Simulation summary

We ran PBE on the (11-20) surface plane of trigonal GaAlNAs in P3m1 (7.1 Å film) and found that its electron affinity is 4.30 eV. When the (001) surface plane of pyrite-type palladium difluoride (5.3 Å film) is calculated with PBEsol (remark: doubtful: the cells may differ in a second way, such as a distortion that only some of them made, so their differences needn't come from the stated change), the electron affinity is 6.04 eV. We ran HSE06@PBE on the (010) surface plane of monoclinic Al4As3Sb in Cm (4.1 Å film) and found that its electron affinity is 3.44 eV. When the (001) surface of clinopyroxene MgGeO3 in C2/c (5.1 Å film) is calculated with HSEsol (remark: doubtful: the cells may differ in a second way, such as a distortion that only some of them made, so their differences needn't come from the stated change), the electron affinity is 3.30 eV.